SiO$_2$-covered Si(001) (model #3), mean line of the regular Si atoms inside the Si in a stack; PBEsol on HSE06 geometries (remark: one small model of the interface; the frozen core made Si's shifts 12% too large in test molecules); atom-to-atom standard deviation σ of the Si 2p chemical shift (initial state) 0.08 eV
SiO$_2$/relaxed Si$_{0.25}$Ge$_{0.75}$(001), mean line of the regular Si atoms inside the Si0.25Ge0.75 in a stack; PBEsol on HSE06 geometries (remark: one small model of the interface; the alloy is an ordered stand-in; the frozen core made Si's shifts 12% too large in test molecules); atom-to-atom standard deviation σ of the Si 2p chemical shift (initial state) 0.06 eV